When PbZnS2 (P-6m2) (at 1.5 GPa) is calculated with PBEsol, the theoretical VBM–CBM gap is 0.78 eV.